Calculated properties

| crystal | space group | system | functional | remark | result |
|---|---|---|---|---|---|
| ScNbSi | I4/mmm | neutral Sc-on-Nb antisite, 30-atom cell | r²SCAN | - | density of states within about 0.4 eV of the Fermi level 0.824 states/eV per atom |
| Te2O2SeS | Pm | - | HSE06+D3 | - | energy of mixing from TeOSe and TeOS in the P21/m structure 2.609 meV/atom |
| wurtzite CdSe | - | Nb_Cd, 5.56% Nb | DSH | - | net spin moment of the cell 3 μB; largest spin moment on one atom 1.548 μB |
| CrIrAl2 | Fm-3m | - | PBEsol+SOC | - | magnetic moment 0.70 μB per atom |
| TaPd3 | - | (10-10) film, about 14 Å thick ({10-10} on the underlying hexagonal axes), with Au for the outermost Pd | WC | - | density of states within about 0.2 eV of the Fermi level 0.625 states/eV per atom |
| BaTa2O6 | C2/m | Mo substituting for Ta, 1 in 12 | HSE | - | substitution energy 4.00 eV |
| Cd4Zn2S5Se | P3m1 | Au_Cd (site 1 of 4), 1 in 12 | GGA-PBEsol | doubtful: the moment doesn't fit the electron count, so bands are partly filled on this k-mesh | net spin moment of the cell 0.556 μB; largest spin moment on one atom 0.099 μB |
| Ta2MoCo8Ni | P3m1 | neutral Mo_Ta (next to 10 Co, 3 Ni and 3 Ta), 36-atom cell, from the pure elements | GGA-PBEsol | - | formation energy 0.84 eV |
| La2PdO2 | I4/mmm | - | r²SCAN | - | hole mass (harmonic mean over directions) 0.192 m_e |
| Y3Fe4Ga4 | I-43m | - | GGA-PBEsol | - | lowest optical phonon at the zone centre (negative if imaginary) 83.08 cm⁻¹ |
| CuAlGe | F-43m | (110) surface, 4.1 Å film | HSE | doubtful: it includes the strain energy of another functional's geometry | surface energy 0.92 J/m² |
| Ta3Mo2Fe | P4/mmm | (101) surface, 9.0 Å film | LDA | - | magnetic moment 0.09 μB per atom |